DFT results

- amorphous InGaZnO4 quenched at 270 K/ps, Ga atom (bonded to 4 O at 1.83 to 1.87 Å), defect-free, quenched sample 5: HSE06 on r2SCAN geometries (remark: such values missed their lab check; a learned potential made the glass) ⁷¹Ga C_Q -13.1 MHz